Task: estimate the rev-vdW-DF2 result for CH3C(O)CHCCHCH adsorbed on Ir(111).
Answer: shortest C–Ir bond length between adsorbate and surface 2.00 Å, shortest O–Ir bond length between adsorbate and surface 2.10 Å, largest C-C bond length inside the adsorbate 1.50 Å and C–O bond length in the adsorbate 1.26 Å

Task: estimate the rev-vdW-DF2 result for Rh2B [Pnma] (remark: not checked against measurements).
Answer: ΔH_f -0.20 eV/atom

Task: estimate the HSE06 result for HfO2:La,W (12.5 and 6.25 cat%, respectively) in the monoclinic P21/c phase (stress-free, one quasi-random Hf26La4W2O64 cell) (remark: the monoclinic phase is strongly distorted).
Answer: average clamped static dielectric constant 24.4, ε_min^S (static, smallest principal value) 17.7, intermediate principal value of the clamped static dielectric tensor 26.6 and maximum principal value of the clamped static dielectric tensor (constant strain) 28.8

Q: What does RPBE//r2SCAN+rVV10 give for the reaction thiophene → C4H4S* (with its ring open) on bare TiN(100) (1.16 nm² cell) (remark: not checked against measurements)?
A: The adsorbed-product state energy with respect to the isolated reactants is 0.69 eV.

Task: estimate the PBEsol result for Ca-substituted perovskite SrTiO3 (4 Ca on Sr sites per 8 formula units) (one quasi-random cell, stress-free, space group Pmm2, pseudocubic axes a ≤ b ≤ c) (remark: not checked against measurements; the perovskite cell's tilts and polarity may come from its cation order).
Answer: average cation–anion–cation bond angle between linked octahedra 160.1 deg

Task: estimate the r2SCAN+rVV10 result for a free-standing ZrO2 slab (parent phase: polar orthorhombic Pca21, orientation: (011), cation layers: 8) (polar axis c, at -3% biaxial strain, with 1 × (OH⁻ added on the positive face and H⁺ added on the negative face) per 36 Å² cell) (remark: not checked against measurements).
Answer: energy of the corresponding bulk at the same strain with respect to unstrained monoclinic (P21/c) bulk 107.6 meV per cation

Q: What does ωB97M-V//r2SCAN+rVV10 give for the reaction C2H2N3* + H* → triazole at a full inhibitor layer of 1,2,4-triazole (bound by triazole + OH* → C2H2N3* + H2O; 3.4 per nm²) on amorphous SiO2 with 4.1 OH per nm² (1.45 nm² cell) (remark: r2SCAN+rVV10 missed its lab check on layers' densities and losses; a lower path may exist; one patch of a glass that a learned potential made; the products lie above the transition state; the slab has a lower form)?
A: The activation energy barrier is 1.09 eV.

Task: estimate the r2SCAN-D4//ωB97X-D3(BJ) result for gaseous IrH(CH3O)(acac) (acac: acetylacetonate).
Answer: E_T − E_S 2.9 kJ/mol

Q: What does LDA give for polar o-Hf0.5Zr0.5O2 with 6.25% of the cations replaced by Ga and 1.56% of the O sites left vacant as compensation ((111) film at 0% biaxial strain, one quasi-random Hf15Zr15Ga2O63 cell, single domain, axis 1 the long one and 3 along the polarization as counted from fluorite) (remark: not checked against measurements)?
A: The piezoelectric strain coefficient d33,f of a clamped thin film, normal to the film plane is -2.08 pm/V.

Q: What does ωB97M-V//ωB97X-D3(BJ) give for the process e⁻ + Zr(SH)3 → Zr(SH)2⁻ + SH (DEA, gas phase) (remark: not checked against measurements)?
A: The reaction threshold energy from thermochemistry at 0 K is 2.49 eV.

Q: What does r2SCAN ΔSCF on r2SCAN+rVV10 geometries give for an N atom (in N2; bonded to N, and to Ru of the surface) of reacted N2O (split into N2 (on Ru) and O (on Ru)) on Ru(0001) surface with a 1/4 ML p(2×2) oxygen adlayer in hcp hollow sites (coverage 0.99 per nm²) (remark: not checked against measurements; other products may be lower)?
A: The core-level N 1s binding-energy shift (relative to N bonded to N and O in gaseous N2O, after adding the adsorbate-free surface's work function) is -7.07 eV, the initial-state part of the N 1s shift (relative to N bonded to N and O in gaseous N2O, after adding the adsorbate-free surface's work function) is -2.39 eV and the final-state (screening) part of the N 1s shift (relative to N bonded to N and O in gaseous N2O, after adding the adsorbate-free surface's work function) is -4.68 eV.

Q: What does LAK on r2SCAN geometries give for an O atom (bonded to 2 In and 1 Ga; 3.28 Å from the defect) at an O vacancy (charge +2; the missing O was bonded to 2 In and 2 Zn; nearest metals Zn at 2.4 Å, In at 2.4 Å, In at 2.4 Å, Zn at 2.9 Å and Zn at 3.4 Å) in amorphous multicomponent oxide with In, Ga and Zn cations in a mole ratio of 1:1:4 (remark: such values missed their lab check; a learned potential made the glass)?
A: The ¹⁷O NMR quadrupolar coupling parameter C_Q is 4.29 MHz.

Q: What does r2SCAN give for Pca2₁ HfO2 with Ce on 12.5% of cation sites, the dopants filling neighbouring cation planes one after another along a (stress-free, Hf28Ce4O64 cell) (remark: not checked against measurements)?
A: The K_VRH is 209 GPa and the Hill average of the shear modulus, μ_H is 107 GPa.

Task: estimate the r2SCAN + T-matrix and Boltzmann transport result for Mg on Ga's site in alpha-Ga2O3 [R-3c] (charge -1, no free-carrier scattering, 1e20 defects/cm³) (remark: this method missed its lab check on dopants that give free carriers).
Answer: mean rate of pure mass-difference scattering of phonons by defects at 1.5 THz 0.096 ns⁻¹, mean rate of pure mass-difference scattering of phonons by defects at 2 THz 0.31 ns⁻¹, mean rate of pure mass-difference scattering of phonons by defects at 3 THz 1.7 ns⁻¹, mean rate of pure mass-difference scattering of phonons by defects at 4 THz 8.4 ns⁻¹, mean rate of pure mass-difference scattering of phonons by defects at 6 THz 37 ns⁻¹ and mean rate of pure mass-difference scattering of phonons by defects at 8 THz 48 ns⁻¹

Q: What does r2SCAN+rVV10 give for an inhibitor layer of 1-hexyne (bound by BuCCH + OH* → C6H9* + H2O) on amorphous HfO2 with 6.7 OH per 100 Å² of surface (1.19 nm² cell) (remark: this method missed its lab check on layers' densities and losses; one patch of a glass that a learned potential made; the full layer is unfavourable at 200 °C and 100 Pa)?
A: The stepwise reaction energy per added molecule for a coverage increase from 4.2 to 5 molecules/nm² is 0.89 eV and the stepwise reaction energy per added molecule for a coverage increase from 5 to 5.9 molecules/nm² is 1.15 eV.

Q: What does r2SCAN on HSE06 geometries give for Mn substituting for Ga in Ga1 In1 O4 Zn1 [P2/m] (Ga and Zn ordered in rows, charge +2, spin 1, about Cs symmetry, nucleus: Mn with 5 O at 1.67 to 2.09 Å, part of the defect and with the most spin)?
A: The N↑ − N↓ in the atom's Voronoi cell is 1.890 electrons.

Task: estimate the r2SCAN + T-matrix and Boltzmann transport result for Zr substituting for In in ZB InAs (charge +1, no free-carrier scattering, 1e20 defects/cm³) (remark: this method missed its lab check on dopants that give free carriers; the defect's scattering is probably a little low; the host's gap nearly or wholly closes in this functional).
Answer: average phonon-defect scattering rate at 0.5 THz 0.15 ns⁻¹, average phonon-defect scattering rate at 1 THz 4.9 ns⁻¹, average phonon-defect scattering rate at 1.5 THz 33 ns⁻¹ and average phonon-defect scattering rate at 2 THz 46 ns⁻¹

Task: estimate the r2SCAN ΔSCF result for a Ti atom (bonded to 1 C at 1.99 Å and 5 N at 2.09 to 2.32 Å; bonded to the added C; 2.0 Å into the electrode from the electrode's outer plane) at interstitial C (in the electrode's outer plane) in a stack of amorphous HfO2 between TiN(001) electrodes with 5.2 more O per nm² (remark: atoms' shifts narrowly missed their lab check; one small model of the interface; the stack has a lower, rebuilt form; includes a wider rearrangement of the stack; atoms move off their sites).
Answer: XPS binding-energy shift of Ti 2p from the same atom's defect-free value -0.17 eV

Q: What does ωB97M-V without VV10//ωB97X-D3(BJ) give for gaseous BH3(SMe2) (name: (dimethyl sulfide)trihydridoboron) (remark: not checked against measurements)?
A: The static isotropic electronic polarizability α_iso is 10.0 Å³.

Task: estimate the scalar-relativistic r2SCAN result for an isolated pair of neutral Ar and Sb atoms (lowest electronic state found).
Answer: ε_HOMO(R = 0.6 Å) -3.00 eV, ε_HOMO(R = 0.7 Å) -3.69 eV, ε_HOMO(R = 0.8 Å) -3.19 eV, ε_HOMO(R = 0.9 Å) -3.37 eV, ε_HOMO(R = 1 Å) -3.40 eV and ε_HOMO(R = 1.1 Å) -3.39 eV

Q: What does scalar-relativistic r2SCAN give for the Cd–Re pair (neutral atoms, isolated) (lowest electronic state found, relative to the separate atoms) (remark: not checked against measurements; lacks spin-orbit coupling, which matters here)?
A: The two-body interaction energy at 1.8 Å separation is 10.08 eV, the two-body interaction energy at 2 Å separation is 4.345 eV, the two-body interaction energy at 2.2 Å separation is 1.637 eV, the two-body interaction energy at 2.4 Å separation is 0.521 eV, the two-body interaction energy at 2.6 Å separation is 0.056 eV and the two-body interaction energy at 2.8 Å separation is -0.148 eV.

Q: What does PBEsol + non-self-consistent spin-orbit coupling on rescaled r2SCAN geometries give for a free-standing [110] NW (diameter 0.46 nm) of Al1 Pt1 [P2_13] (8 atoms per repeat, as Al4Pt4) (remark: partly reconstructed from the ideal cut)?
A: The smearing-broadened DOS(E_F) for an in-gap Fermi level is 0.0600 states/(eV atom).

Q: What does HSE06 (partly with r2SCAN force constants) + T-matrix and Boltzmann transport give for P substituting for Al in α-Al2O3 [R-3c] (neutral, 1e20 defects/cm³) (remark: the same calculation in r2SCAN missed its lab check)?
A: The average phonon-defect relaxation rate 1/τ at 2 THz, force-constant change only is 0.56 ns⁻¹, the average phonon-defect relaxation rate 1/τ at 3 THz, force-constant change only is 3.3 ns⁻¹, the average phonon-defect relaxation rate 1/τ at 4 THz, force-constant change only is 14 ns⁻¹, the average phonon-defect relaxation rate 1/τ at 6 THz, force-constant change only is 160 ns⁻¹, the average phonon-defect relaxation rate 1/τ at 8 THz, force-constant change only is 160 ns⁻¹ and the average phonon-defect relaxation rate 1/τ at 12 THz, force-constant change only is 150 ns⁻¹.

Task: estimate the CCSD(T)//ωB97X-D3(BJ) result for the gas-phase dissociative ionization e⁻ + CaI → Ca⁺ + I + 2 e⁻ (remark: not checked against measurements).
Answer: reaction threshold energy from thermochemistry at 0 K 8.78 eV